r2SCAN+rVV10 gives the band of the antisymmetric N-C stretch of CH3 bonded to N (mixed with the rock of CH3 bonded to N; one mode per cell) at the reacting site after the step O-H* + SiMe2(NMe2)2 → O-SiMe2(NMe2)* + HNMe2 on Q³ α-cristobalite SiO2(101) surface (4.9 SiOH nm⁻²) (computational cell 1.6 nm² in area) (remark: the product may have lower forms) a mean bond distance of the stretching bonds of 1.469 angstrom, a Cartesian spring constant between the bonded atoms along the internuclear axis of 18.8 eV/Å² and a share of the assigned vibration in the band of 60 %. r2SCAN gives V2AlC (P63/mmc) (Mn+1AXn (MAX) phase, pulled along [0001], remaining stress components fully relaxed) a min. phonon freq. (17.5% tensile strain, small-supercell q-points, excl. Γ acoustic modes, imaginary if < 0) of 1.65 THz. HSE06 gives iridium substituting for titanium (IrTi) in tetragonal PbTiO3 (P4mm) (using elemental reference phases for the atomic chemical potentials) (remark: a lower state may be missing; a hybrid suits this metal reservoir poorly; not checked against measurements) an E_form at the VBM (q = -3) of 15.95 eV. r2SCAN with semicore states predicts that an O atom (bonded to 1 In and 3 Zn at 1.93 to 2.13 Å) in amorphous In-Zn oxide (In:Zn = 1:3) (defect-free, quenched sample 5) (remark: such values missed their lab check; a learned potential made the glass) has a C_Q(¹⁷O) of 1.65 MHz. HSE06 ΔSCF on r2SCAN+rVV10 geometries predicts that a C atom (bonded to 2 O and C) of intact adsorbed acetic acid on amorphous HfO2 with 6.7 F atoms/nm² (θ = 0.84 nm⁻²) (remark: not checked against measurements; one small patch, and a learned potential made the glass; the surface is metastable, as it has a lower form; at best metastable, as a reacted form is lower; a bond of the surface opens; less sure, as electrons probably drifted into a level that the hole pulls down) has a C 1s CLS vs. the C site with 2 O and one C as bonded neighbors in gas-phase AcOH of 0.29 eV. ωB97M-V/SMD//B3LYP-D4 predicts that the reaction in water in which HF and H3O⁺ jointly split the Hf–N bond of a Hf(OH)3-NHHf(OH)3 cluster mimicking an oxidized hafnium nitride surface (1 M pre-complexed etchant, +3 explicit H2O, new metal-ligand bond forms first) (remark: this method missed its lab check; the metal has fewer neighbors than in many solids, so may react far more easily than its film; the metal may hold too few waters; ωB97M-V's barriers on metals are below measured ones; forms with a further bridge, which can be much lower, were left out) has a Gibbs energy of activation at 25 °C taken as the largest increase from the reactants or any preceding minimum of 57.4 kJ/mol and a common logarithm of the transition-state theory (TST) rate per bond per second with 1 molar pre-associated etchant at 25 °C of 2.7. PBEsol predicts that V migration by the vacancy mechanism in hcp Co (P63/mmc) (path: the lowest for long-range travel, on Co's site, paired with a vacancy of Co) (remark: a rival form or path lies close; the same calculation in RPBE missed its lab check) has a ΔP_min, lowest principal value of the transition-state elastic dipole tensor less the orientational average of the ground-state one (P > 0 for expansion) of -2.1 eV, a second-largest eigenvalue of the migration dipole tensor P_sad − ⟨P_gs⟩, ground state averaged over its orientations, positive sign for dilation of 3.3 eV and a max. principal value of the migration dipole tensor, transition state minus orientational average of the ground state (> 0 for expansion) of 6.5 eV. HSE06 ΔSCF predicts that an added N atom (bonded to 2 Ga at 1.91 to 1.95 Å, 1 Zn at 1.95 Å and 1 In at 2.17 Å; 2.2 Å into the amorphous InGaZnO4 from the interface) at an O vacancy with added N (charge -1; 2.2 Å into the amorphous InGaZnO4 from the interface) in a stack of amorphous SiO2 on amorphous InGaZnO4 (model 2) (remark: atoms' shifts narrowly missed their lab check; one small model of the interface; includes a wider rearrangement of the stack) has a N 1s core level to amorphous InGaZnO4 VBM energy separation (calibrated to one measured peak) of 394.10 eV. HSE06 predicts that nitrogen substituting for selenium (NSe) in MgZn3Se4 (P-43m) (chemically ordered alloy) (remark: a lower state may be missing; a charge may not be stable; the host's gap may be too narrow; not checked against measurements) has a (+1/0) thermodynamic transition level above the valence band edge of 0.15 eV, a (+1/0) thermodynamic transition level below the conduction band edge of 2.49 eV, a (0/-1) thermodynamic transition level above the valence band edge of 0.17 eV and a (0/-1) thermodynamic transition level below the conduction band edge of 2.47 eV. r2SCAN with semicore states predicts that a Ga atom (bonded to 5 O at 1.83 to 2.02 Å) in non-crystalline In-Ga oxide of metal composition In:Ga = 1:5 (no defects, quench #3) (remark: such values missed their lab check; a learned potential made the glass) has a ⁷¹Ga quadrupole coupling constant (C_Q) of -15.8 MHz. ωB97X-D3(BJ) predicts that the gas-phase protolysis Pt(CH3)2(cod) + HBr → Pt(CH3)(cod)Br + CH4 (cod: 1,5-cyclooctadiene) has a first reactant's reacting Pt–C bond length of 2.06 angstrom, a Mayer bond order of the reacting Pt-C bond in the first reactant of 0.93, a Pt Hirshfeld charge (first reactant) of 0.36 e, a length of the hydrogen–bromine bond that reacts in the second reactant of 1.42 angstrom and a Mayer bond order (MBO) of the reactive H–Br bond in the second reactant of 0.99. r2SCAN+rVV10 gives a free-standing (0001) film of 4 cation layers cut from hexagonal (P-3m1) La2O3 (indexed on a 3.9 × 3.9 × 6.1 Å cell, 2×2 cell, with 2 × (O added as a peroxide) on each face per 53 Å² cell) (remark: not checked against measurements) a surface energy σ (mean of both faces, relative to the crystal and free O2 at 0 K) of 0.95 J/m^2, a relative energy with respect to bulk hexagonal P-3m1 and gas-phase O2 at 0 K of 395.2 meV per cation, a chemisorption energy per O from O2 as a peroxo species on the bare film (negative when favoured) of -0.042 eV, a magnitude of the vacuum potential step across the slab of 0.00 eV and an IP − IP_bare (each from the bulk valence band edge and averaged over both faces) of -0.16 eV. r2SCAN predicts that the hafnium-vacancy pair (HfAl–VO) in rhombohedral LaAlO3 (most stable geometry for each charge state) (remark: not checked against measurements) has a (0/-1) thermodynamic transition level above the valence band edge of 4.30 eV. RPBE//rev-vdW-DF2 gives oxygen transfer to the surface (MoO2* → MoO* + O*) on Si-terminated Mo3Si(110) with an initial Si adatom density of 14.8 nm⁻² (slab area 1.35 × 10⁻¹⁴ cm² per cell) (remark: the surface itself rearranges; an adsorbed state may be short-lived; the layer has a lower arrangement that the search missed; the saddle has no imaginary mode on a rigid slab; a lower path, on which other bonds change too, may exist; the barrier may be too low, as DFT didn't follow the whole path) a reverse reaction barrier with respect to separately adsorbed products of 1.37 eV. r2SCAN gives a Zn atom (neighbours O at 1.89, 1.90 and 1.99 Å; nearest metal Ga at 3.02 Å; 4.55 Å from the defect) at an O vacancy with one H 2.1 Å away (charge 0; as H on metal; the missing O was bonded to 1 Ga and 3 Zn; the metals nearest to the vacant site are Ga at 1.7 Å, Zn at 2.1 Å, Zn at 2.4 Å, Zn at 2.4 Å and Zn at 3.3 Å) in non-crystalline Ga-Zn oxide of metal composition Ga:Zn = 1:2 (remark: a learned potential made the glass; it may ionize in a larger cell; this form is never the stable one in HSE06) a s-orbital spin population in the atom's PAW sphere of 0.007 electrons, an on-site p spin magnetisation within the PAW radius of 0.002 electrons and a spin-up minus spin-down d occupation in the atom's PAW sphere of 0.000 electrons. PBEsol gives Ga on Al's site at the 1/2⟨110⟩ 60° dislocation in Al (Fm-3m) (Burgers vector 1/2⟨110⟩, line along ⟨110⟩, glide plane (111), one defect per 8.5 Å of line) a nearest-neighbor distance of Ga in the bulk of 2.85 angstrom and a net charge on the gallium atom from Löwdin population analysis, in the bulk of -0.24 e. LAK on r2SCAN geometries predicts that an O atom (bonded to 1 In and 3 Zn; 3.13 Å from the defect) at an O vacancy holding two H (charge +2; as one H on metal and a hydroxyl; the missing O was bonded to 2 In and 1 Zn; nearest metals Zn at 1.9 Å, In at 2.3 Å, In at 2.5 Å, Zn at 2.7 Å and In at 3.4 Å) in non-crystalline In-Zn oxide of metal composition In:Zn = 5:1 (remark: such values missed their lab check; a learned potential made the glass) has a C_Q(¹⁷O) of 0.39 MHz. r2SCAN+rVV10 with HSE06 band edges gives Bi on Al's site in In3AlAs4 (P-43m) (an ordered alloy) a lowest value of q among the stable charge states of 0.00 e. RPBE//r2SCAN+rVV10 gives the reaction OH* + phenol → OPh* + H2O (surface group's replacement) on hydroxylated (0001) surface of wurtzite-type ZnO, bearing 5.6 bridging OH groups per square nanometre (slab model with a 1.08 nm² lateral cell) (remark: not checked against measurements; the polar slab has an unscreened field) an E_ads of the unreacted molecule (negative = bound) of 0.00 eV and a reaction energy from separated reactants to separated products, best site found of 0.08 eV. LAK on r2SCAN geometries predicts that an O atom (bonded to 4 Zn; 3.00 Å from the defect) at an O vacancy (charge 0; the missing O was bonded to 1 Ga and 2 Zn; nearest metals Ga at 1.5 Å, Zn at 1.5 Å, Zn at 2.2 Å, Zn at 3.2 Å and Zn at 3.6 Å) in non-crystalline Ga-Zn oxide of metal composition Ga:Zn = 1:5 (remark: such values missed their lab check; a learned potential made the glass; the sign means little, as η is near 1) has a C_Q(¹⁷O) of -0.87 MHz. r2SCAN predicts that titanium-doped Hf0.75Zr0.25O2 in the polar Pca2_1 phase, Ti on 6.25% of cation sites (fully relaxed, single Hf23Zr7Ti2O64 SQS) (remark: not checked against measurements) has a calculated bandgap energy (counting any defect levels) of 3.37 eV. BEEF-vdW on rev-vdW-DF2 geometries predicts that an ordered monolayer of the aminosilane C10H17NSi (O-H* + R-SiMe2(NMe2) → O-SiMe2R* + HNMe2, R = phenyl) on Si(111), with one OH on each top Si atom (remark: not checked against measurements; a small difference, which magnifies errors; at one density or more, includes a rearrangement of the surface) has a reaction energy per additional molecule as coverage goes from 2.61 to 3.13 nm⁻² (negative if favourable) of 1.7 eV. r2SCAN+rVV10 on rev-vdW-DF2 geometries predicts that an ordered monolayer of the alcohol C4H10O (R-OH → RO* + H*, R = butyl, H* on a surface anion) on bare α-Al2O3(1-102) (4.11 molecules per nm², 1 per cell) (remark: not checked against measurements) has a ΔE_rxn per molecule (vs uncoated surface + gas, negative if favourable) of -2.18 eV. PBEsol gives a single Co adatom on β-Si3N4(0001) with 6.0 Si-H and 6.0 NH per nm² (including any reaction with the surface) (remark: the same calculation in r2SCAN+rVV10 missed its lab check; it reacts with the surface, and a lower structure may well be missing) an energy released on adsorbing a free atom from vacuum (positive if exothermic) of 2.64 eV.